DFT results

OH-terminated amorphous SiO2 (4.1 OH nm⁻²), reaction [C7H17NO2Si]H* + MoO2Cl2 → [C7H17NO2Si]MoO2Cl* + HCl at a full inhibitor layer of (3-aminopropyl)triethoxysilane (bound by APTES + H* → SiC7H18NO2* + C2H6O; 1.4 per nm²), 1.45 nm² cell, gas at 10 Pa by transition-state theory on optB88-vdW//r2SCAN+rVV10 (remark: not checked against measurements; one patch of a glass that a learned potential made; the slab has a lower form; with estimated vibrations) -> log10 of the rate constant of the reaction from the adsorbed state in s⁻¹ (400 °C) 5.0
amorphous Si3N4 with 4.3 NH2 and 4.3 NH per nm², reaction MoOF4 → MoOF3* + F* at a full inhibitor layer of acetic acid (bound by AcOH + NH2* → C2H3O2* + NH3; 4.3 per nm²), less one molecule per cell,, 1.16 nm² cell, gas at 10 Pa by transition-state theory on HSE06-D3(BJ)//r2SCAN+rVV10 (remark: not checked against measurements; from a constrained structure, not a true saddle; its edge-sharing tetrahedra may be unusually reactive; one patch of a glass that a learned potential made; the slab has a lower form; the true top may be higher; with estimated vibrations) -> log10 of the rate constant of the reaction from the adsorbed state in s⁻¹ (400 °C) 4.7
clean (0001) surface of ruthenium, reaction Hf(NEtMe)4 → C12H31HfN4* + H* (by C-H scission; Hf(NEtMe)4 = tetrakis(ethylmethylamido)hafnium) at a full inhibitor layer of acetylacetone (enol) (bound by Hacac → C5H7O2* + ½ H2; 2.5 per nm²), 1.57 nm² cell, gas at 10 Pa by transition-state theory on optB88-vdW//r2SCAN+rVV10 (remark: not checked against measurements; an unconfirmed saddle; the inhibitors move aside, over an unknown barrier; with estimated vibrations) -> log10 of the rate constant of the reaction from the adsorbed state in s⁻¹ (250 °C) -5.5
amorphous Al2O3 with 7.2 OH per nm², reaction Zr(NMe2)4 → Zr(NMe2)3* + NMe2* (Zr(NMe2)4 = tetrakis(dimethylamido)zirconium), 1.11 nm² cell, gas at 10 Pa by transition-state theory on optB88-vdW//r2SCAN+rVV10 (remark: r2SCAN+rVV10 missed its lab check on sticking probabilities; crowded by its periodic images; includes a surface proton's move; one patch of a glass that a learned potential made; other bonds change too; the saddle may be that of another motion; the slab has a lower form; with estimated vibrations) -> log10 of the rate constant of the reaction from the adsorbed state in s⁻¹ (250 °C) 2.8
OH-terminated amorphous HfO2 (6.7 OH nm⁻²), reaction Si(nBu)(OH)3 → C4H11O3Si* + H* (by O-H scission; Si(nBu)(OH)3 = butyltrihydroxysilane), 1.19 nm² cell, gas at 10 Pa by transition-state theory on ωB97M-V//r2SCAN+rVV10 (remark: r2SCAN+rVV10 missed its lab check on sticking probabilities; one patch of a glass that a learned potential made; other bonds change too) -> log10 of the rate constant of the reaction from the adsorbed state in s⁻¹ (250 °C) 10.5
bare W(110), reaction [CH3S]* + HfCl4 → Cl* + [CH3S]HfCl3 at a full inhibitor layer of methanethiol (bound by MeSH → CH3S* + ½ H2; 8.1 per nm²), 1.48 nm² cell, gas at 10 Pa by transition-state theory on optB88-vdW//r2SCAN+rVV10 (remark: not checked against measurements; from a constrained structure, not a true saddle; with estimated vibrations) -> log10 of the rate constant of the reaction from the adsorbed state in s⁻¹ (250 °C) -8.4